Simulation summary

Within r2SCAN+rVV10, As_S point defect in suspended monolayer 1T-HfS2 (remark: a further charge may be stable) is found to have a charge state with the lowest formation energy at midgap EF of -1 e. The reaction Hthd → thd* + H* (by O-H scission, opening one of the surface's Si-N bonds; Hthd = 2,2,6,6-tetramethyl-3,5-heptanedione (enol)) on NH2/NH-terminated amorphous Si3N4 (4.3 NH2/nm², 4.3 NH/nm²) (2.33 nm² surface unit cell) was studied in optB88-vdW//r2SCAN+rVV10 (remark: not checked against measurements; its edge-sharing tetrahedra may be unusually reactive; one patch of a glass that a learned potential made; the slab has a lower form), where its reaction energy before product desorption, relative to the separated reactants equals -0.78 eV. Within scalar-relativistic MP2, the silicon–palladium neutral-atom pair in isolation (collision: head-on, energy: CM frame, electronic state: lowest found) (remark: not checked against measurements) is found to have a turning-point distance for a collision energy of 1 eV of 1.602 Å, a turning-point distance for a collision energy of 3 eV of 1.543 Å, a turning-point distance for a collision energy of 10 eV of 1.412 Å, a turning-point distance for a collision energy of 30 eV of 1.230 Å, a turning-point distance for a collision energy of 100 eV of 0.996 Å and a turning-point distance for a collision energy of 1000 eV of 0.531 Å. An O atom (bonded to 2 In and 1 Ga; to 3 In and 1 Ga without the defect; 3.90 Å from the defect) at interstitial H (charge -1; as H on metal; nearest metals In at 1.7 Å, Zn at 2.3 Å, Ga at 3.0 Å, In at 3.4 Å and In at 3.4 Å) in amorphous In-Ga-Zn oxide (In:Ga:Zn = 2:1:1) was studied in r²SCAN (remark: such values missed their lab check; a learned potential made the glass; usually not the lowest form at this charge), where its ¹⁷O quadrupolar coupling constant C_Q equals -2.62 MHz and its quadrupolar asymmetry parameter ηQ equals 0.81. The N-vacancy pair (N_P–V_P) in zinc-blende InP (F-43m, cubic) (most stable configuration on the diffusion path) was studied in r²SCAN (remark: a rival form or path lies close; this method missed its lab check), where its minimum eigenvalue of the elastic dipole tensor P(q = +1), electron chemical potential at the VBM (positive for a defect that expands the host) equals -19.0 eV, its middle eigenvalue of the elastic dipole tensor, charge state +1, EF at the valence band maximum (positive for lattice expansion) equals -13.3 eV and its highest principal component of the elastic dipole tensor, P_max (charge state +1, Fermi level at the valence band maximum, positive for expansion of the host) equals -9.0 eV. Within PBE0-D3(BJ)/SMD//B3LYP-D4, the aqueous cleavage of the Ti-O bond of Ti(OH)3-OSi(OH)3 (a cluster model of a silicate of Ti) by HF with H3O⁺ (3 further explicit waters, etchant at 1 mol/L, its parts already together, a path on which the metal first binds the new group) (remark: this method missed its lab check; in ωB97M-V/SMD it lies below a neighboring minimum, so is no barrier from that side; includes the metal's uptake of water; the metal may hold too few waters; forms with a further bridge, which can be much lower, were left out) is found to have a Gibbs free energy of the first transition state (Ti-F bond formation and H transfer) relative to the separated reactants at 25 °C of -1.1 kJ/mol. O interstitial in amorphous In-Ga-O (In:Ga = 2:1) (charge state q = -1, O with one Ga neighbor at 1.89 Å and In neighbors at 2.19 and 2.28 Å) was studied in r²SCAN (remark: a learned potential made the glass), where its Bader charge of that O equals -1.05 e. The etch step (*Si)2(*SiF)Si• + COF2(g) → (*Si)2(*SiF)SiF + COF(g) (the dangling bond taking F from COF2) on Si(100)(2×1)-F, one F atop each dimer atom (surface unit cell of 1.18 nm²) was studied in r2SCAN+rVV10 (remark: not checked against measurements), where its ΔE_ads before reaction (negative if bound) equals -0.43 eV, its reaction energy ΔE = E(separated products) − E(separated reactants) equals -0.41 eV, its reaction energy from the separated reactants to the adsorbed products, before desorption equals -0.79 eV and its desorption energy (E_des) of the gas-phase product equals 0.37 eV. single yttrium atom on free-standing graphene with a four-atom vacancy centred on one C with its three neighbours, its 6 edge atoms each bonded to one H was studied in r2SCAN+rVV10 (remark: not checked against measurements; leaving the opening costs more), where its permeation barrier across the sheet, referenced to the landing site equals 0.45 eV. Within transition-state theory on RPBE//r2SCAN+rVV10, the reaction Si (adatom) + Ga (top layer) → Si (top layer) + Ga (adatom) (an adatom's exchange into the top layer) on clean GaAs(110) surface (surface cell area 1.35 nm²) (remark: not checked against measurements) is found to have a log10 of the rate constant in s⁻¹ at 400 °C of 9.2, a log10 of the rate constant in s⁻¹ at 550 °C of 9.8 and a log10 of the rate constant in s⁻¹ at 700 °C of 10.3. Within HSE06 on r2SCAN geometries, an In atom (neighbours O at 2.07, 2.08, 2.23, 2.25, 2.43 and 2.59 Å; nearest metal In at 3.29 Å; 5.42 Å from the defect) at an O vacancy (charge +1; the missing O was bonded to 3 In; nearest metals In at 1.8 Å, In at 2.3 Å, In at 3.4 Å, In at 3.6 Å and In at 3.7 Å) in amorphous In-Zn-O with In:Zn = 2:1 (remark: not checked against measurements; a learned potential made the glass; it may ionize in a larger cell; this method's Ga and In couplings were 30 to 70% too small in two measured radicals; the isotropic part lacks core polarization; this form is never the stable one in HSE06) is found to have an isotropic part of the ¹¹⁵In hyperfine tensor of 94.0 MHz, a ¹¹⁵In hyperfine interaction along the principal axis of weakest coupling of 90.0 MHz, a ¹¹⁵In A-tensor principal value (middle by absolute value) of 90.0 MHz and a ¹¹⁵In hyperfine interaction along the principal axis of strongest coupling of 101 MHz. Within transition-state theory with Eckart tunneling on r2SCAN-D4//ωB97X-D3(BJ), the gas-phase reaction Hf(CH3O)3Cp + HOSiH2OSiH2OH → Hf(OSiH2OSiH2OH)(CH3O)2Cp + CH3OH (second reactant: a molecular model of a pair of neighbouring silanols; surface modeled: silica) (remark: not checked against measurements; a proton relay through the neighboring OH wasn't searched, and can be far lower; overstated, as the saddle lies below the reactants) is found to have a log10 of the high-pressure-limit rate constant (cm³ molecule⁻¹ s⁻¹) at 100 °C of -10.1, a log10 of the high-pressure-limit rate constant (cm³ molecule⁻¹ s⁻¹) at 200 °C of -11.7, a log10 of the high-pressure-limit rate constant (cm³ molecule⁻¹ s⁻¹) at 300 °C of -12.8 and a log10 of the high-pressure-limit rate constant (cm³ molecule⁻¹ s⁻¹) at 400 °C of -13.5.